formula & symmetry & theory & theoretical least direct gap [eV] & theoretical band gap with spin-orbit coupling [eV] \\
\hline
Rb15Ga(BF4)Br9Cl6 & R3m, rhombohedral & HSE06 & 5.12 & 5.03 \\